DFT results

Task: estimate the r2SCAN on HSE06 geometries result for a W interstitial defect (W_i) in wurtzite gallium(III) nitride (charge +3, spin 1/2, about Cs symmetry, nucleus: Ga with 4 N at 1.90 to 1.97 Å, 2.95 Å from the atom with the most spin, mean of 2 alike).
Answer: ⁶⁹Ga quadrupole coupling constant -23.8 MHz and atomic spin population (Voronoi partitioning) 0.012 electrons

Task: estimate the DD-PBE0 on HSE06 geometries result for a N interstitial defect (N_i) in monoclinic gallia (charge +2, spin 1/2, about C1 symmetry, nucleus: Ga with 6 O at 1.91 to 2.17 Å, 3.28 Å from the atom with the most spin).
Answer: ⁶⁹Ga quadrupole coupling constant 24.3 MHz and atomic spin population (Voronoi partitioning) 0.007 electrons